DFT results

a collision-limit estimate on r2SCAN-D4//PBE0-D3(BJ) run on gas-phase reaction In(tfac) → In + tfac, tfac: trifluoroacetylacetonato (remark: not checked against measurements; spin-orbit coupling is treated only roughly) finished: upper-bound log10 k(p→∞) at 200 °C, with k in s⁻¹ = -26.1, upper-bound log10 k(p→∞) at 300 °C, with k in s⁻¹ = -18.6, upper-bound log10 k(p→∞) at 400 °C, with k in s⁻¹ = -13.3
r2SCAN+rVV10//rev-vdW-DF2 run on CH3C(CH)O adsorbed on Ni/Si-terminated NiSi(111) (remark: the same calculation in rev-vdW-DF2 missed its lab check) finished: formation energy referenced to gas-phase CH₄, H₂O and H₂ = 1.74 eV
PBEsol run on wurtzite AlN with Be on 12.5% of the cation sites and Si on 12.5% of the cation sites, stress-free, one quasi-random Al36Be6Si6N48 cell finished: static dielectric tensor component ε11 = ε22 at constant strain (3 ∥ c) = 8.90, static dielectric tensor component ε33 at fixed strain = 10.57
r²SCAN run on TiTaN₂ (No. 141), W interstitial migration, ordered alloy finished: q_Bader(W) at the transition state = 0.71 e, magnetic moment of W at the transition state = 0.0 μB, relaxation volume ΔV_rel at the transition state = 24.7 Å^3, shortest W–N separation in the transition-state geometry = 1.95 Å, shortest W–Ti separation in the transition-state geometry = 2.15 Å, shortest W–Ta separation in the transition-state geometry = 2.49 Å
scalar-relativistic r2SCAN run on neutral C atom interacting with a neutral Ni atom in vacuum, lowest electronic state found, interaction energy divided by the bare nuclear Coulomb repulsion (remark: not checked against measurements) finished: interatomic screening function at 0.35 Å separation = 0.137, interatomic screening function at 0.4 Å separation = 0.112, interatomic screening function at 0.45 Å separation = 0.0908, interatomic screening function at 0.5 Å separation = 0.0727, interatomic screening function at 0.6 Å separation = 0.0446, interatomic screening function at 0.7 Å separation = 0.0271
r2SCAN+rVV10 run on Mo_5 on β-Si₃N₄(101̄0) (4.5 NH₂ nm⁻² and 4.5 NH nm⁻²), most favorable stacked or standing-up configuration finished: closest Mo···Mo contact within the cluster = 2.23 Å, shortest distance to a surface N atom = 2.28 Å, Bader net charge on the supported cluster (positive = electron-deficient) = 0.15 e, net spin magnetization of the cluster by Hirshfeld partitioning = 1.6 μB, E_adh, frozen free-cluster reference (positive = bound) = 4.71 eV
transition-state theory on rev-vdW-DF2//r2SCAN+rVV10 run on bare Ru(0001) slab, reaction [C2H3O2]* + Hf(MeCp)2Me(OMe) → Me* + [C2H3O2]Hf(MeCp)2(OMe)* (Hf(MeCp)2Me(OMe) = methoxo(methyl)bis(methylcyclopentadienyl)hafnium) at a full inhibitor layer of acetic acid (bound by AcOH → C2H3O2* + ½ H2; 7.6 per nm²), 1.57 nm² periodic slab, gas held at 10 Pa (remark: not checked against measurements; from a constrained structure, not a true saddle; the final products' energy is unknown; with estimated vibrations) finished: log10 of the site-normalized net reaction rate in s⁻¹ at 150 °C, with competing channels neglected = -53.0, log10 of the site-normalized net reaction rate in s⁻¹ at 250 °C, with competing channels neglected = -43.7, log10 of the site-normalized net reaction rate in s⁻¹ at 350 °C, with competing channels neglected = -37.4
HSE06 run on InGaZnO₄ (No. 10), Os dopant on a Ga site (Os_{Ga}), ordered cations, ground-state configuration in each charge state (remark: the supercell may bias an open shell's anisotropy; not checked against measurements) finished: lowest principal elastic dipole moment at charge +2 and EF = Ev (positive sign: defect expands the lattice) = 6.3 eV, intermediate principal double-force moment of the defect (elastic dipole, positive = expansive), charge +2, Fermi level at the top of the valence band = 8.3 eV, highest elastic dipole principal value for the defect with charge +2, Fermi level at the top of the valence band (expansion positive) = 14.2 eV
r²SCAN run on a-InGaZnO (In:Ga:Zn = 3:1:1), O atom (bonded to 4 In; 2.67 Å from the defect) at an O vacancy (charge +2; the missing O was bonded to 1 In and 3 Zn; nearest metals Zn at 2.2 Å, Zn at 2.6 Å, In at 2.7 Å, Zn at 2.7 Å and Zn at 3.3 Å) (remark: such values missed their lab check; a learned potential made the glass) finished: ¹⁷O QCC (C_Q) = 3.91 MHz, ηQ = 0.43
detailed balance with unit sticking on optB88-vdW//rev-vdW-DF2 run on SiI₄/NbSi₂(101̄2) (Si-terminated) (remark: the same calculation in rev-vdW-DF2 missed its lab check on binding energies; some starts fell apart, so it may be short-lived) finished: log10(k_des/s⁻¹) at 200 °C = 7.0, log10(k_des/s⁻¹) at 300 °C = 8.6, log10(k_des/s⁻¹) at 400 °C = 9.7
scalar-relativistic LDA run on neutral He atom interacting with a neutral V atom in vacuum, lowest electronic state found, relative to the separated-atom limit (remark: not checked against measurements) finished: potential energy of interaction with the atoms 0.25 Å apart = 727.3 eV, potential energy of interaction with the atoms 0.3 Å apart = 487.1 eV, potential energy of interaction with the atoms 0.35 Å apart = 334.7 eV, potential energy of interaction with the atoms 0.4 Å apart = 235.9 eV, potential energy of interaction with the atoms 0.45 Å apart = 170.6 eV, potential energy of interaction with the atoms 0.5 Å apart = 126.5 eV
HSE06-D3(BJ)//r2SCAN+rVV10 run on hydrogen-passivated silicon (111) surface, reaction SiHCl3(g) + H* → SiHCl2* + HCl(g) (exchange with a surface group; the two bonds swap partners) at a surface Si atom, in-plane supercell area of 1.15 nm² (remark: its k-points omit Γ, so the gap may be too wide) finished: post-reaction slab LUMO (vs. vacuum, any volatile product removed) = -3.84 eV